Calculated properties

PBE0-D3(BJ)//ωB97X-D3(BJ) run on gas-phase reaction HF + SiH3OSiOSiH3 → SiHF(OSiH3)2, second reactant: a molecular model of a twofold Si, which is a silylene; surface modeled: silica (remark: not checked against measurements) finished: reaction enthalpy ΔHr (298 K) = -298.3 kJ/mol
CCSD(T)//PBE0-D3(BJ) run on gas-phase reaction SiCl3OCH(CH3)2 → SiCl3OC(CH3)2 + H (remark: not checked against measurements) finished: heat of reaction, ΔH, at 298 K = 404.3 kJ/mol
ωB97M-V//PBE0-D3(BJ) run on gas-phase reaction Ga(vinyl)3 → GaH(vinyl)2 + C2H2 (remark: not checked against measurements) finished: ΔrH(298 K) = 167.7 kJ/mol, Gibbs free energy of reaction at 298 K and 1 bar = 125 kJ/mol, Gibbs free energy of reaction at 500 K and 1 bar = 94 kJ/mol, Gibbs free energy of reaction at 700 K and 1 bar = 63 kJ/mol
ωB97M(2)//PBE0-D3(BJ) run on gas-phase reaction BH2Et → BH3 + C2H4 (remark: not checked against measurements) finished: ΔrH(298 K) = 141.1 kJ/mol
r²SCAN-D4//PBE0-D3(BJ) run on the gas-phase reaction IrCl(PF3)2 + NH3 → Ir(NH2)(PF3)2 + HCl (remark: not checked against measurements) finished: ΔrH(298 K) = 55.3 kJ/mol
ωB97M-V//ωB97X-D3(BJ) run on the gas-phase protolysis AlF3 + HN(CH3)2 → Al(N(CH3)2)F2 + HF finished: reaction enthalpy ΔHr (298 K) = 77.5 kJ/mol, ΔG of reaction at 100 °C and 1 bar = 84.0 kJ/mol, ΔG of reaction at 200 °C and 1 bar = 85.8 kJ/mol, ΔG of reaction at 300 °C and 1 bar = 87.4 kJ/mol, ΔG of reaction at 400 °C and 1 bar = 88.9 kJ/mol
ωB97M(2)//PBE0-D3(BJ) run on gas-phase reaction CH4 → CH3 + H finished: heat of reaction, ΔH, at 298 K = 440.6 kJ/mol
ωB97M(2)//PBE0-D3(BJ) run on the gas-phase reaction SbH2(OEt) → SbH + EtOH (remark: not checked against measurements) finished: ΔrH(298 K) = 102.3 kJ/mol
CCSD(T)//PBE0-D3(BJ) run on the gas-phase reaction IrBr3 + SiH4 → IrHBr2 + SiH3Br (remark: not checked against measurements; a ground state's spin is unsure; the program warned about an electronic state) finished: ΔrH(298 K) = -73.4 kJ/mol
r²SCAN+rVV10//PBE0-D3(BJ) run on gas-phase reaction Al(CH3CH(CH2)CH3)2F → AlH(CH3CH(CH2)CH3)F + CH3C(CH2)CH3 (remark: the same calculation in ωB97M-V missed its lab check) finished: heat of reaction, ΔH, at 298 K = 109.9 kJ/mol
CCSD(T)//ωB97X-D3(BJ) run on gas-phase reaction CH3CH2OH + Si(OH)3(Si(OH)3) → SiH(OH)3 + Si(OH)3(OCH2CH3), second reactant: a molecular model of an oxygen vacancy, which is an Si-Si bond; surface modeled: silica (remark: not checked against measurements) finished: reaction enthalpy ΔHr (298 K) = -144.8 kJ/mol
ωB97M(2)//PBE0-D3(BJ) run on gas-phase reaction Al(Me-amd)3 + H2O → Al(OH)(Me-amd)2 + HMe-amd, Me-amd: N,N'-dimethylacetamidinato (remark: not checked against measurements) finished: ΔrH(298 K) = 3.8 kJ/mol
ωB97M-V//ωB97X-D3(BJ) run on gas-phase addition of Si₂H₆ to MoO₂Br₂ to form Mo(SiH₃O)₂Br₂ (remark: not checked against measurements) finished: reaction enthalpy ΔHr (298 K) = -202.9 kJ/mol, ΔG of reaction at 100 °C and 1 bar = -150.2 kJ/mol, ΔG of reaction at 200 °C and 1 bar = -134.3 kJ/mol, ΔG of reaction at 300 °C and 1 bar = -118.1 kJ/mol, ΔG of reaction at 400 °C and 1 bar = -101.9 kJ/mol
PBE0-D3(BJ)//ωB97X-D3(BJ) run on gas-phase ligand exchange Si(CH3)3(N(CH3)2) + AlH3 → SiH(CH3)3 + AlH2(N(CH3)2) (remark: not checked against measurements) finished: reaction enthalpy ΔHr (298 K) = -43.8 kJ/mol
CCSD(T)//PBE0-D3(BJ) run on the gas-phase reaction BH2I → BH + HI (remark: not checked against measurements) finished: ΔrH(298 K) = 397.8 kJ/mol
ωB97M-V//ωB97X-D3(BJ) run on protonolysis reaction NbBr₅(g) + HCOOH(g) → Nb(HCOO)Br₄(g) + HBr(g) (remark: this method missed its lab check on transition metals' reaction enthalpies) finished: reaction enthalpy ΔHr (298 K) = -16.4 kJ/mol, ΔG of reaction at 100 °C and 1 bar = -9.6 kJ/mol, ΔG of reaction at 200 °C and 1 bar = -8.0 kJ/mol, ΔG of reaction at 300 °C and 1 bar = -6.6 kJ/mol, ΔG of reaction at 400 °C and 1 bar = -5.3 kJ/mol
ωB97M-V//PBE0-D3(BJ) run on gas-phase reaction Te(NEtMe)2 + H2O → Te(NEtMe)(OH) + HNEtMe (remark: not checked against measurements) finished: ΔrH(298 K) = 1.6 kJ/mol, Gibbs free energy of reaction at 298 K and 1 bar = -11 kJ/mol, Gibbs free energy of reaction at 500 K and 1 bar = -20 kJ/mol, Gibbs free energy of reaction at 700 K and 1 bar = -30 kJ/mol
ωB97M-V//PBE0-D3(BJ) in PySCF run on gas-phase reaction SiH2Br2 + NH3 → SiH2Br(NH2) + HBr finished: ΔrH(298 K) = 20.5 kJ/mol
ωB97M-V//ωB97X-D3(BJ) run on gas-phase reaction HN(CH3)2 + Si(NH2)(OSiH3)3 → NH3 + Si(OSiH3)3(N(CH3)2), second reactant: a molecular model of an amino group on oxide; surface modeled: silicon oxynitride (remark: not checked against measurements) finished: reaction enthalpy ΔHr (298 K) = -4.2 kJ/mol, ΔG of reaction at 100 °C and 1 bar = 5.7 kJ/mol, ΔG of reaction at 200 °C and 1 bar = 8.9 kJ/mol, ΔG of reaction at 300 °C and 1 bar = 12.2 kJ/mol, ΔG of reaction at 400 °C and 1 bar = 15.5 kJ/mol
CCSD(T)//PBE0-D3(BJ) run on the gas-phase reaction HfCp(NMe2)3 + NH3 → Hf(NH2)(NMe2)3 + CpH (remark: not checked against measurements) finished: ΔrH(298 K) = 84.3 kJ/mol
CCSD(T)//PBE0-D3(BJ) run on gas-phase reaction Sc(nPr)3 → ScH(nPr)2 + propene (remark: not checked against measurements) finished: ΔrH(298 K) = 108.2 kJ/mol
ωB97M(2)//PBE0-D3(BJ) run on gas-phase reaction Ge2H6 + H2O → GeH3(OH) + GeH4 (remark: not checked against measurements) finished: ΔrH(298 K) = 10.4 kJ/mol
ωB97M-V//ωB97X-D3(BJ) run on gas-phase abstraction Pt(CH3)2(cod) + H → Pt(CH2)(CH3)(cod) + H2, cod: 1,5-cyclooctadiene (remark: this method missed its lab check on transition metals' reaction enthalpies) finished: reaction enthalpy ΔHr (298 K) = -26.2 kJ/mol, ΔG of reaction at 100 °C and 1 bar = -35.2 kJ/mol, ΔG of reaction at 200 °C and 1 bar = -37.8 kJ/mol, ΔG of reaction at 300 °C and 1 bar = -40.6 kJ/mol, ΔG of reaction at 400 °C and 1 bar = -43.4 kJ/mol
CCSD(T)//PBE0-D3(BJ) run on gas-phase reaction SiH3(SiMe3) → SiH2 + SiHMe3 finished: ΔrH(298 K) = 219.1 kJ/mol
optB88-vdW//PBE0-D3(BJ) run on the gas-phase reaction SiH3I → SiHI + H2 (remark: not checked against measurements) finished: heat of reaction, ΔH, at 298 K = 167.4 kJ/mol
RPBE//PBE0-D3(BJ) run on gas-phase reaction cyclo[C(CH3)(SiCl3)CHCHCHCH] → cyclo[C(SiCl3)CHCHCHCH] + CH3 (remark: not checked against measurements) finished: heat of reaction, ΔH, at 298 K = 243.2 kJ/mol
PBE0-D3(BJ) run on gas-phase reaction ZrCp2Cl2 + NH3 → ZrCpCl2(NH2) + CpH (remark: not checked against measurements) finished: ΔrH(298 K) = 85.4 kJ/mol, entropy of reaction, ΔS_rxn (T = 298 K, P = 1 bar) = 42 J/(mol K)
CCSD(T)//ωB97X-D3(BJ) run on protonolysis reaction MoF₆(g) + N₂H₄(g) → Mo(NH₂NH)F₅(g) + HF(g) (remark: the same calculation in ωB97M-V missed its lab check on transition metals' reaction enthalpies) finished: reaction enthalpy ΔHr (298 K) = -54.6 kJ/mol
ωB97M-V//ωB97X-D3(BJ) run on the gas-phase ligand exchange SiH3N(CH3)2 + Al(CH3)3 → SiH3CH3 + Al(N(CH3)2)(CH3)2 (remark: not checked against measurements) finished: reaction enthalpy ΔHr (298 K) = -48.5 kJ/mol, ΔG of reaction at 100 °C and 1 bar = -39.5 kJ/mol, ΔG of reaction at 200 °C and 1 bar = -37.4 kJ/mol, ΔG of reaction at 300 °C and 1 bar = -35.3 kJ/mol, ΔG of reaction at 400 °C and 1 bar = -33.3 kJ/mol
ωB97M(2)//PBE0-D3(BJ) run on the gas-phase reaction ZnCl(NEt2) → ZnHCl + EtN=CHMe (remark: not checked against measurements) finished: ΔrH(298 K) = 87.5 kJ/mol
ωB97M-V//ωB97X-D3(BJ) (ωB97X-V for some structures) run on the gas-phase oxidative addition Ru(cymene) + H2 → RuH2(cymene), cymene: p-cymene (remark: this method missed its lab check on transition metals' reaction enthalpies) finished: reaction enthalpy ΔHr (298 K) = -138.6 kJ/mol, ΔG of reaction at 100 °C and 1 bar = -89.1 kJ/mol, ΔG of reaction at 200 °C and 1 bar = -75.3 kJ/mol, ΔG of reaction at 300 °C and 1 bar = -61.4 kJ/mol, ΔG of reaction at 400 °C and 1 bar = -47.4 kJ/mol
CCSD(T)//ωB97X-D3(BJ) run on gas-phase addition of Si₂H₆ to WO₂Cl₂ to form WO(SiH₃O)(SiH₃)Cl₂ (remark: not checked against measurements) finished: reaction enthalpy ΔHr (298 K) = -60.0 kJ/mol